Simulation summary

Within DFT (PBEsol), monoclinic ScInN2 (C2/m) (+1% biaxial strain in the (001) plane, other dimensions held) is found to have a me* of 0.44 mₑ. cubic Fe3GaN (Pm-3m) was studied in DFT (PBEsol), where its spin polarisation in the vicinity of the Fermi level equals -13.20 % and its maximum site-projected spin moment equals 1.581 Bohr magnetons.